DFT results

Q: What does hybrid DFT (HSE06) give for La2O4Sr (R-3m)?
A: The net magnetization is 0.00 μ_B/atom.

Q: What does Boltzmann equation in r2SCAN give for C3N2Si4Zn (I-4m2) (temperature: 300, grain: 20)?
A: The Tr(κL)/3 at 300 K from DFT (r2SCAN) and the Boltzmann transport equation is 98.22 W/mK, the lowest principal lattice thermal conductivity at 300 K from the phonon Boltzmann equation with r2SCAN force constants is 52.22 W/mK, the ratio of κL in the most conductive direction to that in the least conductive at 300 K (Boltzmann transport, r²SCAN) is 2.32, the average phonon linewidth-to-frequency ratio at 300 K from the Boltzmann transport equation with r2SCAN is 0.33 %, the relative coherence contribution to the lattice thermal conductivity at 300 K (BTE, r2SCAN) is 0.17 % and the r2SCAN orientationally averaged lattice thermal conductivity κ_lat for 20 nm grains at 300 K is 16.0 W/mK.

Q: What does DFT (r2SCAN) give for S2Si (I213)?
A: The calculated VBM–CBM gap is 3.50 eV.

Q: What does SCAN give for IrLa2O7Ru (Imma)?
A: The maximum local magnetic moment is 1.09 Bohr magnetons and the μ0M is 0.00 T.

Q: What does r2SCAN+rVV10 give for O3TiTl2 (Pnma)?
A: The B0 is 34 GPa.

Q: What does HSE06 without dispersion (on r2SCAN+rVV10's structures) give for I3Tc (Pmmn) (scheme: MBD-FI, parts: chains)?
A: The chain–chain binding energy at the plain HSE06 level (no dispersion) is -17 meV/Å.

Task: estimate the DFT (r2SCAN) result for AlMoSi (P3112).
Answer: ρ 5.89 g/cm3, energy relative to competing phases 17 meV atom⁻¹ and DOS at EF 0.55 per eV per atom

Task: estimate the hybrid DFT (HSE06) result for BeP2 (P42/ncm).
Answer: heat of formation -0.20 eV/atom